Calculated properties

With r²SCAN+U+rVV10, we obtain for Zn5O2(AsO4)2 in P-1 a modulus of elasticity in shear of 38.4 GPa and a Young modulus of 105 GPa.
Calculations on CuFeO(PO4) in Pnma with r2SCAN yield a modulus of elasticity in shear of 56 GPa and a Young modulus of 149 GPa.